Computed values

| Crystal | Space group | System | Theory | Remark | Result |
|---|---|---|---|---|---|
| hafnium(IV) oxide | Pca2₁, orthorhombic | substitutional Sc impurity at the Hf site, spin-polarized, total moment 2 μB at charge state +1 and 1 μB at charge state 0 | DFT (r2SCAN) | the same atoms are lower as another defect; one charge would lose its carrier to a band; such energies were too low in their lab check | vertical transition energy for radiative electron capture, initial charge state +1 4.24 eV; optical ionization energy (vertical) for hole detrapping from charge +1 0.70 eV |
| HfZrO4 | Pc | Ga on Hf's site next to a vacancy of O, on the O site with 2 Hf + 1 Zr neighbours at a mean 2.11 Å, net spin 1 μB at charge -2 and 0 μB at charge -3 | DD-r2SCAN | it has rearranged away from the named sites; the host also self-traps holes; such values missed their lab check | vertical emission energy for radiative hole capture at charge state -3 4.76 eV |
| gallium monoarsenide | - | substitutional Rh impurity at the Ga site, spin-polarized, total moment 2 μB at charge state 0 and 3 μB at charge state -1 | hybrid DFT (HSE06) | the spin is unsure; such energies were too low in their lab check | vertical transition energy for radiative electron capture, initial charge state 0 0.54 eV; E_abs for electron photoemission to the conduction band from q = -1 (vertical) 0.84 eV; vertical emission energy for radiative hole capture at charge state -1 0.51 eV; optical ionization energy (vertical) for hole detrapping from charge 0 0.81 eV |
| elemental silicon | - | substitutional Pt neighboring substitutional Te, spin-polarized, total moment 1 μB at charge state +1 and 0 μB at charge state 0 | DD-r2SCAN | the spin is unsure; such values missed their lab check | vertical transition energy for radiative electron capture, initial charge state +1 0.37 eV; E_abs for electron photoemission to the conduction band from q = 0 (vertical) 0.70 eV; vertical emission energy for radiative hole capture at charge state 0 0.45 eV; optical ionization energy (vertical) for hole detrapping from charge +1 0.78 eV |
| α-quartz silicon(IV) oxide | P3₂21, trigonal | substitutional P impurity at the Si site neighboring a vacant Si site, spin state with total moment 1 μB for defect charge 0 and 0 μB for defect charge -1, metastable form of the defect at charge -1 | DFT (r2SCAN) | such energies were too low in their lab check | vertical transition energy for radiative electron capture, initial charge state 0 0.93 eV; E_abs for electron photoemission to the conduction band from q = -1 (vertical) 5.64 eV; vertical emission energy for radiative hole capture at charge state -1 0.97 eV; optical ionization energy (vertical) for hole detrapping from charge 0 5.67 eV |
| alpha-aluminum(III) oxide | R-3c, rhombohedral | native Al interstitial, spin-polarized, total moment 1 μB at charge state +2 and 0 μB at charge state +1 | HISS | one charge is never the lowest (negative U); such values missed their lab check | vertical transition energy for radiative electron capture, initial charge state +2 0.46 eV; E_abs for electron photoemission to the conduction band from q = +1 (vertical) 4.56 eV; vertical emission energy for radiative hole capture at charge state +1 4.89 eV; optical ionization energy (vertical) for hole detrapping from charge +2 8.99 eV |